First-principles data

| formula | space group | theory | result |
|---|---|---|---|
| rhombohedral GeSe2Zn | #160 | r2SCAN+rVV10 | band gap pressure coefficient -35.1 meV/GPa; calculated hydrostatic deformation potential of the gap (dE_g/dlnV) 1.69 eV; calculated change in the smallest direct energy gap per unit volumetric strain 0.73 eV; bulk modulus 48.2 GPa |
| CaCuPdF6 | P42nm | r2SCAN meta-GGA | band gap pressure coefficient -5.0 meV/GPa; calculated hydrostatic deformation potential of the gap (dE_g/dlnV) 0.48 eV; calculated change in the smallest direct energy gap per unit volumetric strain 0.19 eV; relative change in magnetic moment per unit volumetric strain, (dM/M)/(dV/V) 0.10; bulk modulus 96.3 GPa |
| trigonal Ba3Hf2O9Ti | #164 | r2SCAN meta-GGA | band gap pressure coefficient 20.3 meV/GPa; calculated hydrostatic deformation potential of the gap (dE_g/dlnV) -3.52 eV; calculated change in the smallest direct energy gap per unit volumetric strain -2.31 eV; bulk modulus 174 GPa |
| hexagonal BaMnO9Si3 | #188 | r2SCAN+U | band gap pressure coefficient 62.3 meV/GPa; calculated hydrostatic deformation potential of the gap (dE_g/dlnV) -8.09 eV; calculated change in the smallest direct energy gap per unit volumetric strain -8.09 eV; relative change in magnetic moment per unit volumetric strain, (dM/M)/(dV/V) 0.36; bulk modulus 130 GPa |
| double perovskite GdNbO6Sr2 | - | r2SCAN meta-GGA | band gap pressure coefficient -1.0 meV/GPa; calculated hydrostatic deformation potential of the gap (dE_g/dlnV) 0.14 eV; calculated change in the smallest direct energy gap per unit volumetric strain 0.14 eV; relative change in magnetic moment per unit volumetric strain, (dM/M)/(dV/V) 0.02; bulk modulus 144 GPa |
| double perovskite cesium sodium iron chloride | #225 | r2SCAN+U+rVV10 | band gap pressure coefficient 2.5 meV/GPa; calculated hydrostatic deformation potential of the gap (dE_g/dlnV) -0.07 eV; calculated change in the smallest direct energy gap per unit volumetric strain -0.07 eV; relative change in magnetic moment per unit volumetric strain, (dM/M)/(dV/V) 0.02; bulk modulus 27.0 GPa |
| Ba3SnTa2O9 | P-3m1 | r2SCAN meta-GGA | band gap pressure coefficient -107 meV/GPa; calculated hydrostatic deformation potential of the gap (dE_g/dlnV) 12.1 eV; calculated change in the smallest direct energy gap per unit volumetric strain 12.1 eV; bulk modulus 113 GPa |
| pirquitasite (AZTS) | #82 | r2SCAN meta-GGA | band gap pressure coefficient 21.0 meV/GPa; calculated hydrostatic deformation potential of the gap (dE_g/dlnV) -1.30 eV; calculated change in the smallest direct energy gap per unit volumetric strain -1.30 eV; bulk modulus 61.6 GPa |
| monoclinic Ca2N2O11Ti6 | #8 | r2SCAN meta-GGA | band gap pressure coefficient -15.4 meV/GPa; calculated hydrostatic deformation potential of the gap (dE_g/dlnV) 1.93 eV; calculated change in the smallest direct energy gap per unit volumetric strain 0.24 eV; bulk modulus 125 GPa |
| monoclinic IrO4Y | #14 | r2SCAN meta-GGA | band gap pressure coefficient -12.7 meV/GPa; calculated hydrostatic deformation potential of the gap (dE_g/dlnV) 2.15 eV; calculated change in the smallest direct energy gap per unit volumetric strain 3.30 eV; relative change in magnetic moment per unit volumetric strain, (dM/M)/(dV/V) 0.60; bulk modulus 169 GPa |
| Ca6Bi3As | P21/c | r2SCAN+rVV10 | band gap pressure coefficient 42.0 meV/GPa; calculated hydrostatic deformation potential of the gap (dE_g/dlnV) -1.37 eV; calculated change in the smallest direct energy gap per unit volumetric strain -1.37 eV; bulk modulus 32.6 GPa |
| orthorhombic Cl9PTe | #46 | r2SCAN+rVV10 | band gap pressure coefficient 17.7 meV/GPa; calculated hydrostatic deformation potential of the gap (dE_g/dlnV) -0.24 eV; calculated change in the smallest direct energy gap per unit volumetric strain -0.39 eV; bulk modulus 13.8 GPa |
| rhombohedral B2CaMnO6 | #148 | r2SCAN+U | band gap pressure coefficient 34.8 meV/GPa; calculated hydrostatic deformation potential of the gap (dE_g/dlnV) -4.47 eV; calculated change in the smallest direct energy gap per unit volumetric strain -4.69 eV; relative change in magnetic moment per unit volumetric strain, (dM/M)/(dV/V) 0.39; bulk modulus 128 GPa |
| rhombohedral magnesium hafnate (MgHfO3) | #148 | r2SCAN meta-GGA | band gap pressure coefficient -0.5 meV/GPa; calculated hydrostatic deformation potential of the gap (dE_g/dlnV) 0.07 eV; calculated change in the smallest direct energy gap per unit volumetric strain 0.03 eV; bulk modulus 159 GPa |
| antifluorite rubidium(I) oxide | #225 | r2SCAN+rVV10 | band gap pressure coefficient 107 meV/GPa; calculated hydrostatic deformation potential of the gap (dE_g/dlnV) -3.24 eV; calculated change in the smallest direct energy gap per unit volumetric strain -4.94 eV; bulk modulus 30.2 GPa |
| monoclinic Mg2Na3O6Ru | #12 | r2SCAN meta-GGA | band gap pressure coefficient -4.9 meV/GPa; calculated hydrostatic deformation potential of the gap (dE_g/dlnV) 0.55 eV; calculated change in the smallest direct energy gap per unit volumetric strain 0.48 eV; relative change in magnetic moment per unit volumetric strain, (dM/M)/(dV/V) 0.05; bulk modulus 111 GPa |
| monoclinic trichlorotriazine (C3N3Cl3) | #15 | r2SCAN+rVV10 | band gap pressure coefficient -148 meV/GPa; calculated hydrostatic deformation potential of the gap (dE_g/dlnV) 1.83 eV; bulk modulus 12.4 GPa |
| Gd2NiO4 | I4/mmm | r2SCAN+U | band gap pressure coefficient -34.2 meV/GPa; calculated hydrostatic deformation potential of the gap (dE_g/dlnV) 5.87 eV; calculated change in the smallest direct energy gap per unit volumetric strain 2.11 eV; relative change in magnetic moment per unit volumetric strain, (dM/M)/(dV/V) 0.03; bulk modulus 172 GPa |
| cubic Ag2O | Pn-3m | r2SCAN meta-GGA | band gap pressure coefficient 17.3 meV/GPa; calculated hydrostatic deformation potential of the gap (dE_g/dlnV) -1.43 eV; calculated change in the smallest direct energy gap per unit volumetric strain -1.43 eV; bulk modulus 82.8 GPa |
| monoclinic Rb2Be(SO4)2·2H2O | #14 | r2SCAN meta-GGA | band gap pressure coefficient 137 meV/GPa; calculated hydrostatic deformation potential of the gap (dE_g/dlnV) -3.82 eV; calculated change in the smallest direct energy gap per unit volumetric strain -3.83 eV; bulk modulus 27.9 GPa |
| tetragonal BaCa4Cu2N4 | #130 | r2SCAN meta-GGA | band gap pressure coefficient -9.0 meV/GPa; calculated hydrostatic deformation potential of the gap (dE_g/dlnV) 0.63 eV; calculated change in the smallest direct energy gap per unit volumetric strain 0.55 eV; bulk modulus 69.5 GPa |
| TiNiIrAl | F-43m | r2SCAN meta-GGA | band gap pressure coefficient -1.2 meV/GPa; calculated hydrostatic deformation potential of the gap (dE_g/dlnV) 0.24 eV; calculated change in the smallest direct energy gap per unit volumetric strain 0.27 eV; relative change in magnetic moment per unit volumetric strain, (dM/M)/(dV/V) 0.84; bulk modulus 211 GPa |
| tetragonal AlCoCuO4 | #91 | r2SCAN+U | band gap pressure coefficient -2.8 meV/GPa; calculated hydrostatic deformation potential of the gap (dE_g/dlnV) 0.54 eV; calculated change in the smallest direct energy gap per unit volumetric strain 0.50 eV; relative change in magnetic moment per unit volumetric strain, (dM/M)/(dV/V) 0.26; bulk modulus 198 GPa |
| triclinic C11H11CaNO7 | #2 | r2SCAN+rVV10 | band gap pressure coefficient -95.6 meV/GPa; calculated hydrostatic deformation potential of the gap (dE_g/dlnV) 1.56 eV; calculated change in the smallest direct energy gap per unit volumetric strain 1.64 eV; bulk modulus 16.3 GPa |